compound	symmetry	system	theory	remark	result
CoIr2	C2/c	(001) surface, 6.5 Å film	DFT-r2SCAN	doubtful	maximum site-projected spin moment 1.936 μ_B
hexagonal C1 Hf1	P63mc	N-on-C substitution (4-fold site), 1 out of 16	DFT-r2SCAN	doubtful	total spin magnetic moment of the cell 1 μ_B